DFT results

DFT-r2SCAN run on FrAcO2 (francium actinium oxide) in P6_3/mmc finished: effective mass of electrons = 0.34 m0
r2SCAN+rVV10 run on C12H14Cl2N2Pd in P-1 finished: effective mass of electrons = 28.00 m0
DFT-r2SCAN run on YBa2HO3 in P4/nmm finished: effective mass of electrons = 0.83 m0
r2SCAN+rVV10 run on MgHgBr2 (magnesium mercury bromide) in R-3m finished: effective mass of electrons = 0.32 m0
DFT-r2SCAN run on TiSc4O4Se4 in C2/m finished: effective mass of electrons = 0.28 m0
DFT-r2SCAN run on FrSbBrF3 in P-1 finished: effective mass of electrons = 1.10 m0
DFT-r2SCAN run on MgPtTeO6 in P-31c finished: effective mass of electrons = 1.40 m0
r2SCAN+U run on SrVMoO6 (strontium vanadium molybdenum oxide) in P1 finished: effective mass of electrons = 6.30 m0
DFT-r2SCAN run on CuK2P2O7 in Pnma finished: effective mass of electrons = 14.00 m0
r2SCAN+rVV10 run on CsErS2 in R-3m finished: effective mass of electrons = 0.46 m0
r2SCAN+rVV10 run on Tl3YBi2S6 (thallium yttrium bismuth sulfide) in C2/m finished: effective mass of electrons = 0.28 m0
DFT-r2SCAN run on mercury(II) metavanadate in Pbca finished: effective mass of electrons = 3.80 m0